DFT results

| formula | symmetry | case | theory | remark | result |
|---|---|---|---|---|---|
| aqueous equilibrium [Ge(OH)5]⁻ + H3PO4 ⇌ [Ge(HPO4)(OH)3]⁻ + 2 H2O | - | ligand, in any protonation state: phosphate | ωB97M-V/SMD//B3LYP-D4 with no outer waters | not checked against measurements, and ωB97M-V/SMD's mean absolute error on binding constants is 8.1 log units | log10 of the equilibrium constant at 25 °C 10.8; standard Gibbs energy of reaction at 25 °C -61.8 kJ/mol |
| HCOOH adsorbed on Rh(111) precovered with 6.0 Cl per nm² | - | 1.01 nm² cell | rev-vdW-DF2 | this method missed its lab check on clean surfaces | adsorption energy (negative if bound) -0.69 eV |
| Bi-doped polar orthorhombic ZrO2 (Pca2₁) with Bi on 6.25% of cation sites and charge-compensating vacancies on 1.56% of O sites | - | stress-free, Zr30Bi2O63 SQS supercell, one configuration | r2SCAN meta-GGA | not checked against measurements | Hill bulk modulus 189 GPa; Hill shear modulus 96 GPa |
| silanol-terminated SiO2(101) in the α-cristobalite structure, α_OH = 4.9 OH/nm² (single silanols only) | - | reaction O-Zr(NMe2)3* + H2O → O-Zr(NMe2)2(OH)* + HNMe2 (co-reactant's ligand exchange; following O-H* + Zr(NMe2)4 → O-Zr(NMe2)3* + HNMe2; the grafted Zr is bonded to one O and one OH of the surface), cell cross-section 1.63 nm² parallel to the surface | HSE06-D3(BJ)//r2SCAN+rVV10 | not checked against measurements; includes a rearrangement after desorption; other bonds change too; the starting surface has a lower form | desorption energy of the gaseous product 0.01 eV |
| tungsten (110) surface, bare before adsorption, with 10.6 × 10¹⁴ Cl atoms/cm² adsorbed | - | simulation cell with a 0.85 nm² cross-section parallel to the surface | r2SCAN+rVV10 | - | number of broken back bonds in the cell 0.0 |
| amorphous Ga-Zn-O with Ga:Zn = 1:5 | - | O atom (neighbours Zn at 1.89 Å (which has 3 O), Ga at 1.89 Å (3 O), Zn at 2.08 Å (4 O), Zn at 2.10 Å (4 O); 2.57 Å from the defect) at an O vacancy (charge +1; the missing O was bonded to 1 Ga and 2 Zn; nearest metals Ga at 1.8 Å, Zn at 1.9 Å, Zn at 2.6 Å, Zn at 2.8 Å and Zn at 2.9 Å) | LAK on r2SCAN geometries | not checked against measurements; a learned potential made the glass; this form is never the stable one in HSE06 | isotropic ¹⁷O hyperfine coupling -60.8 MHz; principal ¹⁷O hyperfine value (smallest in size) -51.4 MHz; principal ¹⁷O hyperfine value (middle in size) -51.6 MHz; principal ¹⁷O hyperfine value (largest in size) -79.5 MHz |
| 2-atom cobalt nucleus on the clean MgO(100) surface | - | minimum-energy configuration found, non-reacted with the surface | r2SCAN+rVV10 | this method missed its lab check; the reference is hcp Co, though this method puts fcc lower | energy per atom relative to the bulk metal 2.84 eV |
| (11-23) twinning boundary in the WC-type phase of TaN | - | - | r2SCAN meta-GGA | - | shortest N-N distance 2.62 Å; shortest N-Ta distance 1.95 Å; shortest Ta-Ta distance 2.83 Å |
| transition state of the gas-phase protolysis Rh(acac)(cod) + HI → Rh(cod)I + Hacac | - | singlet path; Hacac: acetylacetone (enol), acac: acetylacetonate, cod: 1,5-cyclooctadiene | ωB97X-D3(BJ) | - | H-O distance (forming bond) 1.13 Å; H-O Mayer bond order (forming bond) 0.51 |
| IGZO | P2/m, monoclinic | vacancy–W defect pair (VIn–WIn), Ga and Zn ordered in rows, charge +2, spin 1, on the In site with 6 O at a mean 2.19 Å and the In site with 6 O at a mean 2.19 Å, about C2 symmetry, nucleus: Zn with 5 O at 1.95 to 2.18 Å, 2.04 Å from the atom with the most spin, mean of 2 alike | HSE06 hybrid DFT | the isotropic part lacks core polarization | principal ⁶⁷Zn hyperfine value (smallest in size) -7.57 MHz; principal ⁶⁷Zn hyperfine value (middle in size) -10.8 MHz; principal ⁶⁷Zn hyperfine value (largest in size) -12.0 MHz |
| Cl2 adsorbed on Ru(0001)-(2×2)-O with 0.25 ML O in hcp hollows | - | non-dissociative adsorption, θ = 0.99 nm⁻² | r2SCAN+rVV10 | a lower site may have been missed; at best metastable, as a reacted form is lower in r2SCAN+rVV10 | net Bader charge on the adsorbate -0.04 e; work function change on adsorption 0.28 eV |
| isolated Ru adatom on Cu(100) covered with 0.25 ML of S | - | - | DFT (PBEsol) | not checked against measurements; functionals disagree on its spin; the added element's arrangement is assumed | hopping diffusion barrier in the easiest direction 1.565 eV |
| decomposition of surface-bound BBB to surface-bound B2 and boron adatom on Mo(321) | - | - | rev-vdW-DF2 | not checked against measurements | reaction energy (each species adsorbed separately) 0.59 eV |
| Al3Y | P63/mmc | Al vacancy | r2SCAN + transition-state theory with r2SCAN vibrations | this method missed its lab check on diffusion in compounds | log10 of the defect's own diffusion coefficient in cm²/s at 300 °C (in the basal plane) -19.1 |
| α-aluminum oxide | R-3c, rhombohedral | S dopant on an O site (SO), μ_tot(q = +5) = 1 μB, μ_tot(q = +4) = 0 μB | HISS | it has rearranged away from the named sites; an unsure charge correction; such values missed their lab check | relaxation energy (charge +5, from the geometry of charge +4) 1.65 eV; Huang Rhys factor (charge +5, from the geometry of charge +4) 33; effective phonon energy (charge +5, along the +5/+4 configuration coordinate) 43 meV; relaxation energy (charge +4, from the geometry of charge +5) 1.57 eV; Huang Rhys factor (charge +4, from the geometry of charge +5) 25; effective phonon energy (charge +4, along the +5/+4 configuration coordinate) 56 meV |
| wurtzite gallium(III) nitride | - | N-site vacancy (VN), charge 0, spin 1/2, about Cs symmetry, nucleus: Ga with 3 N at 1.95 to 1.96 Å, with the most spin | DD-PBE0 on HSE06 geometries | the isotropic part lacks core polarization | isotropic ⁶⁹Ga hyperfine coupling a 752 MHz; axial ⁶⁹Ga hyperfine coupling b (A∥ = a + 2b) 31.8 MHz |